r2SCAN meta-GGA run on MgPd8Pt2 (C2/m) finished: avg. Bader vol. (Mg) = 5.2 Å^3, avg. Bader vol. (Pd) = 15.8 Å^3, avg. Bader vol. (Pt) = 16.7 Å^3